DFT results

We ran DFT (r2SCAN) on Ta4NiGe (space group P4/mcc) and found that its spin polarization P of the electric current (P < 0 for minority spin) is 0.0 %, its minimum plasma frequency over all directions is 2.03 eV, its largest plasma energy ħω_p along any direction is 3.19 eV, its ρ$_{0λ}$ is 22.1 10⁻¹⁶ Ω m², its ρ × λ (best axis) is 14.8 10⁻¹⁶ Ω m² and its ρλ figure of merit along the least favorable axis is 29.2 10⁻¹⁶ Ω m².
We ran DFT (r2SCAN) on Pt$_{2}$Si$_{2}$Sm (space group P4/nmm) and found that its spin polarization P of the electric current (P < 0 for minority spin) is 0.0 %, its minimum plasma frequency over all directions is 3.44 eV, its largest plasma energy ħω_p along any direction is 5.42 eV, its ρ$_{0λ}$ is 12.8 10⁻¹⁶ Ω m², its ρ × λ (best axis) is 10.4 10⁻¹⁶ Ω m² and its ρλ figure of merit along the least favorable axis is 23.6 10⁻¹⁶ Ω m².